Simulation summary

| Compound | Space group | Case | Method | Remark | Result |
|---|---|---|---|---|---|
| InAl3P4 | No. 215 | ε_biax = +0.5% in the (001) plane | GFN1-xTB (tight binding) | without LO-TO splitting | ω_max(Γ) 359 1/cm |
| FeSrCO2 | No. 123 | - | r²SCAN+rVV10 | - | N(E) within ~0.2 eV of EF 0.226 states/eV per atom; spin polarisation in the vicinity of the Fermi level 15.44 %; largest atomic spin magnetic moment 2.883 Bohr magnetons |
| Ga9ScLa2 | No. 164 | - | PBE | - | N(E) within ~0.4 eV of EF 0.455 states/eV per atom |
| AgRbGeF6 | No. 156 | under uniaxial strain of +0.8% in the [0001] direction | PBE | - | unit cell dimension a 5.763 angstrom; cell length c 5.396 angstrom; ρ_calc 4.066 g/cc; mean nearest-neighbour (NN) spacing 2.031 angstrom; shortest Ge nearest-neighbour distance 1.831 angstrom; longest Ge bond length in the first coordination shell 1.845 angstrom |